Calculated properties

Task: estimate the DFT-r2SCAN result for Na₂BrCl (P4/mmm, no. 123).
Answer: NaBr–NaCl mixing energy (Fm3̄m endmembers as reference) 12.48 meV per atom